Computed values

monoclinic HfO2, Cr-for-Hf substitution (Cr_{Hf}), charge 0, spin 1, about C1 symmetry | PBEsol on HSE06 geometries | net spin on all the Cr atoms 1.95 electrons | net spin on all the Hf atoms 0.03 electrons | net spin on all the O atoms 0.01 electrons
α-quartz SiO2 (P3221), Cr on Si's site, charge -2, spin 2, about C2 symmetry | r2SCAN on HSE06 geometries | net spin on all the Cr atoms 3.63 electrons | net spin on all the O atoms 0.34 electrons | net spin on all the Si atoms 0.03 electrons
beta-Ga2O3 (C2/m), Cr-for-Ga substitution (Cr_{Ga}), charge 0, spin 3/2, on the Ga site with 6 O at a mean 2.00 Å, about Cs symmetry | HSE06 | net spin on all the Cr atoms 2.86 electrons | net spin on all the Ga atoms 0.03 electrons | net spin on all the O atoms 0.11 electrons
beta-Si3N4 (P63/m), Cr on Si's site, charge -1, spin 3/2, about Cs symmetry | PBEsol on HSE06 geometries | net spin on all the Cr atoms 2.56 electrons | net spin on all the N atoms 0.28 electrons | net spin on all the Si atoms 0.15 electrons